Simulation summary

SrHfIrAl (F-43m) by HSE03 => volume 19 Å³ per atom